Calculated properties

According to r²SCAN, the 119Sn nuclear gamma resonance (NGR) spectrum of AuSn₃Y₂ [Fmmm] has an average Mössbauer isomer shift (IS) referenced to CaSnO₃ or SnO₂ of 1.79 mm/s.
According to r²SCAN, the 119Sn nuclear gamma resonance (NGR) spectrum of CuSn₂Y₃ [Pnma] has an average Mössbauer isomer shift (IS) referenced to CaSnO₃ or SnO₂ of 1.72 mm/s.
According to r²SCAN, the 119Sn nuclear gamma resonance (NGR) spectrum of CaMgSn₅ [Cmmm] has an average Mössbauer isomer shift (IS) referenced to CaSnO₃ or SnO₂ of 2.50 mm/s.
According to r²SCAN, the 119Sn Mössbauer spectrum of Pt2Sn5 [R-3m] has an average Mössbauer isomer shift (IS) referenced to CaSnO₃ or SnO₂ of 2.23 mm/s.
According to r²SCAN, the 119Sn nuclear gamma resonance (NGR) spectrum of AuSnYb [Imm2] has an average Mössbauer isomer shift (IS) referenced to CaSnO₃ or SnO₂ of 1.78 mm/s.
At the r²SCAN level, the 119Sn nuclear gamma resonance (NGR) spectrum of IrSn₂Y₂ [C2/m] shows an average Mössbauer isomer shift (IS) referenced to CaSnO₃ or SnO₂ of 1.72 mm/s.
At the r²SCAN level, the 119Sn nuclear gamma resonance (NGR) spectrum of Fe₃Sn₂ [Pnma] shows an average Mössbauer isomer shift (IS) referenced to CaSnO₃ or SnO₂ of 1.71 mm/s.
According to r²SCAN, the 119Sn nuclear gamma resonance (NGR) spectrum of Sn₂Y [Cmcm] has an average Mössbauer isomer shift (IS) referenced to CaSnO₃ or SnO₂ of 2.17 mm/s.
According to r2SCAN+rVV10, the 119Sn nuclear gamma resonance (NGR) spectrum of Bi₂Sn₃ [Immm] has an average Mössbauer isomer shift (IS) referenced to CaSnO₃ or SnO₂ of 2.76 mm/s.
According to r²SCAN, the 119Sn Mössbauer spectrum of Ca2CuSn6 [Amm2] has an average Mössbauer isomer shift (IS) referenced to CaSnO₃ or SnO₂ of 2.18 mm/s.
At the r2SCAN+rVV10 level, the 119Sn nuclear gamma resonance (NGR) spectrum of SSe₃Sn₂ [Pmn2₁] shows an average Mössbauer isomer shift (IS) referenced to CaSnO₃ or SnO₂ of 1.30 mm/s.
At the r2SCAN+rVV10 level, the 119Sn nuclear gamma resonance (NGR) spectrum of S₄Sn₂Sr [Pnma] shows an average Mössbauer isomer shift (IS) referenced to CaSnO₃ or SnO₂ of 2.69 mm/s.